Simulation summary

With ωB97M-V/SMD//B3LYP-D4, we obtain for the aqueous cleavage of the Ge-Si bond of Ge(GeH3)(SiH3)(OH)-SiH3 (a cluster model of SiGe) by water (3 further explicit waters, in pure water, direct path with no adduct) (remark: this method missed its lab check; ωB97M-V's barriers for Ge and SiGe are far above those from measured etch rates) an effective activation Gibbs energy at 25 °C (maximum rise above the lowest preceding minimum, reactants included) of 165.8 kJ mol⁻¹ and a log10 of the per-bond transition state theory rate in s⁻¹ at 25 °C in pure H2O of -16.2.

Calculations on the aqueous cleavage of the Si-N bond of Si(OPO(OH)2)(OH)2-NHSiH3 (a cluster model of nitride in phosphoric acid) by F⁻ (3 extra explicit H2O, [etchant] = 1 M, associative pathway) with r2SCAN-D4/SMD//B3LYP-D4 (remark: this method missed its lab check; ωB97M-V's Si-N barriers are far below those from measured etch rates) yield an effective activation Gibbs energy at 25 °C (maximum rise above the lowest preceding minimum, reactants included) of 30.3 kJ mol⁻¹ and a log10 k (Eyring, per bond, k in s⁻¹, 25 °C, 1 M etchant) of 7.5.

With PBE0-D3(BJ)/SMD//B3LYP-D4, we obtain for the aqueous cleavage of the Si-O bond of Si(OH)2-O in the ring Si(OH)2O(Si(OH)2O) (a cluster model of strained SiO2) by HF2⁻ (3 extra explicit H2O, [etchant] = 1 M, associative pathway) (remark: this method missed its lab check) an effective activation Gibbs energy at 25 °C (maximum rise above the lowest preceding minimum, reactants included) of 26.6 kJ mol⁻¹ and a log10 k (Eyring, per bond, k in s⁻¹, 25 °C, 1 M etchant) of 8.1.

Calculations on the aqueous cleavage of the Si-O bond of Si(OH)2(O⁻)-OSiH3 (a cluster model of SiO2 in an alkali) by water (helped by H3PO4) (plus 3 explicit H2O, etchant conc. 1 M, proceeding associatively on a path other than the lowest found) with ωB97M-V/C-PCM//B3LYP-D4 (remark: this method missed its lab check) yield an effective activation Gibbs energy at 25 °C (maximum rise above the lowest preceding minimum, reactants included) of 65.5 kJ mol⁻¹.

Calculations on the aqueous-phase reaction between OH⁻ and SiH3–OSiH3 (hydrogen silsesquioxane cluster model) that breaks the Si–O bond (3 extra explicit H2O, [etchant] = 1 M, associative pathway) with ωB97M-V/SMD//B3LYP-D4 (remark: this method missed its lab check; rough, as its top isn't a saddle) yield an effective activation Gibbs energy at 25 °C (maximum rise above the lowest preceding minimum, reactants included) of 37.3 kJ mol⁻¹ and a log10 k (Eyring, per bond, k in s⁻¹, 25 °C, 1 M etchant) of 6.3.

With ωB97M-V/C-PCM//B3LYP-D4, we obtain for Si–Sn bond cleavage in SiF3-SnH3 (a cluster model of SiGeSn) by F⁻ in aqueous solution (3 extra explicit H2O, [etchant] = 1 M, associative pathway) (remark: this method missed its lab check; rough, as its top isn't a saddle) an effective activation Gibbs energy at 25 °C (maximum rise above the lowest preceding minimum, reactants included) of 29.6 kJ mol⁻¹ and a log10 k (Eyring, per bond, k in s⁻¹, 25 °C, 1 M etchant) of 7.6.

Calculations on Ge-H bond breaking on germanium with H2O as the attacking species (Ge(GeH3)2(OH)-H cluster, aq.) (pure water, 3 explicit water molecules added, direct reaction, no adduct formed) with r2SCAN-D4/SMD//B3LYP-D4 (remark: this method missed its lab check; ωB97M-V's barriers for Ge and SiGe are far above those from measured etch rates) yield an effective activation Gibbs energy at 25 °C (maximum rise above the lowest preceding minimum, reactants included) of 134.7 kJ mol⁻¹ and a log10 of the per-bond transition state theory rate in s⁻¹ at 25 °C in pure H2O of -10.8.

With LC-ωPBE-D3(BJ)/SMD//B3LYP-D4, we obtain for NH3-mediated Ge–Si bond hydrolysis in GeH2(SiH3)–SiH3 (SiGe cluster model) in water (3 additional explicit water molecules, 1 M etchant, direct pathway without adduct formation) (remark: this method missed its lab check; ωB97M-V's barriers for Ge and SiGe are far above those from measured etch rates) an effective activation Gibbs energy at 25 °C (maximum rise above the lowest preceding minimum, reactants included) of 162.6 kJ mol⁻¹ and a log10 k (Eyring, per bond, k in s⁻¹, 25 °C, 1 M etchant) of -15.7.